Computed values

crystal & space group & theory & volume per atom [Å³ per atom] \\
\hline
YOBr & R$\bar{3}$m & r2SCAN+D3(BJ) & 20.8 \\
AgHfPO$_{5}$ & C2/c & TM & 12.9 \\